Calculated properties

According to AM05, a Pb atom occupying a Mg lattice site (Pb_Mg) in MgFe₂ (Fd-3m) (1 out of 8) has an average DOS within approximately ±0.4 eV of the Fermi level of 1.017 states/eV per atom, a spin polarization P close to the Fermi level of -18.48 %, a M_tot per cell of 27.87 Bohr magnetons and a max. atomic spin moment ms of 1.818 Bohr magnetons.
At the PET-OMat-S (machine-learned potential) level, In₄Ga₂Sb₅P (C2) shows a volume of 26.2 Å3/atom.
According to DFT-HSE06, the (010) surface of BaSr4O5 (C2/m) (7.3 Å film) has an average nearest-neighbor distance of 2.375 Å, a film thickness (nucleus to nucleus) of 5.736 Å and a minimum distance between any two atoms of 2.340 Å.
According to CAM-B3LYP, a Mg atom occupying a Li lattice site (Mg_Li) (site 2 of 2) in Li₂CaPbCl₆ (R3) (1 out of 8) has a theoretical largest eigenvalue gap in the neighborhood of the Fermi level of 4.020 eV, a theoretical HOMO-LUMO gap of 4.004 eV, a M_tot per cell of 1 Bohr magnetons and a max. atomic spin moment ms of 0.382 Bohr magnetons.
At the rVV10 level, a neutral interstitial O atom (Oᵢ) in Sn₃Se₄ (R-3m) (in the selenium-rich limit, using a cell of 28 atoms) shows a formation enthalpy of -0.63 eV.
At the DFT-HSE06 level, the Ti₃FeIr₂(101) surface (P4/mmm) (slab thickness = 11.2 Å) shows a work function φ of 3.40 eV.
At the DFT-r2SCAN level, CaPt₃Al₂ (P6/mmm) (remark: doubtful) shows an average DOS within approximately ±0.4 eV of the Fermi level of 0.249 states/eV per atom.
At the DFT-r2SCAN level, an As atom occupying a Te lattice site (As_Te) (site 1 of 4) in Cd₅Hg₃Se₄Te₄ (Pm) (1 out of 8) shows a cell parameter a of 7.366 Å, a b-axis lattice constant of 4.410 Å, a unit-cell edge length c of 15.60 Å, an average bond length at the dopant site (4 nearest neighbors) of 2.601 Å and a ΔV/V (per-atom volumes) of -1.601 %.
At the WC level, ZrMo₂Ga₄ (I4/mmm) shows an average DOS within approximately ±0.4 eV of the Fermi level of 0.532 states/eV per atom.
According to DFT-r2SCAN, an Al atom occupying a Ga lattice site (Al_Ga) in NbAgGa₂ (P4/mmm) (1 out of 16) has a cell parameter a of 4.134 Å, a unit-cell edge length c of 3.784 Å, an average bond length at the dopant site (12 nearest neighbors) of 2.835 Å and a ΔV/V (per-atom volumes) of -0.010 %.
According to DFT-r2SCAN, a neutral H interstitial in Ga6Al2N5As3 (P1) (32-atom cell) has a maximum host-atom displacement of 0.650 Å.
At the r2SCAN+rVV10 level, a Fe atom occupying a vanadium lattice site (Fe_V) in VPt₂S₆ (P-3m1) (1 out of 4) shows an average DOS within approximately ±0.4 eV of the Fermi level of 0.305 states/eV per atom, a spin polarization P close to the Fermi level of 34.31 %, a M_tot per cell of 7.144 Bohr magnetons and a max. atomic spin moment ms of 3.283 Bohr magnetons.